Simulation summary

Q: What does SevenNet-l3i5 (machine-learned potential) give for InSc₂Y₂N₅ in I4/mmm ((001) in-plane biaxial strain of -0.5%)?
A: The energy relative to the unstrained cell is 0.695 meV/atom and the mean in-plane stress, positive in tension is -1.698 GPa.

Q: What does SevenNet-l3i5 (machine-learned potential) give for Hf4CN3 in Pmmm (-1.2% uniaxial strain along [001])?
A: The energy relative to the unstrained cell is 1.694 meV/atom and the uniaxial stress, positive in tension is -3.797 GPa.

Task: estimate the PET-OMat-S (machine-learned potential) result for Co₅Ru in C2/m (-3% biaxial strain in (100), no Poisson relaxation).
Answer: energy relative to the unstrained cell 26.37 meV/atom and mean in-plane stress, positive in tension -12.35 GPa

Task: estimate the PET-MAD-S 1.6+D3(BJ) (machine-learned potential) result for GaInS₂ in P6₃mc (+3% biaxial strain in (0001), no Poisson relaxation).
Answer: energy relative to the unstrained cell 15.25 meV/atom and mean in-plane stress, positive in tension 3.169 GPa

Task: estimate the DFT-PBE result for caesium iodide (CsI) in Fm3̄m ((001) in-plane biaxial strain of -3%).
Answer: energy relative to the unstrained cell 8.536 meV/atom and mean in-plane stress, positive in tension -0.811 GPa

Q: What does PET-OMat-S (machine-learned potential) give for Y₂SSe₂ in P6̄m2 ((0001) in-plane biaxial strain of +2%)?
A: The energy relative to the unstrained cell is 11.10 meV/atom and the mean in-plane stress, positive in tension is 2.831 GPa.

Task: estimate the DFT-PBEsol result for SnGe2Si3N8 in Pm (-1.2% biaxial strain in the (001) plane).
Answer: energy relative to the unstrained cell 3.485 meV/atom and mean in-plane stress, positive in tension -3.784 GPa

Task: estimate the PET-OMat-S+D3(BJ) (machine-learned potential) result for Sn₂RbCsBr₆ in P4/mmm ((100) in-plane biaxial strain of +1%).
Answer: energy relative to the unstrained cell 1.300 meV/atom and mean in-plane stress, positive in tension 0.521 GPa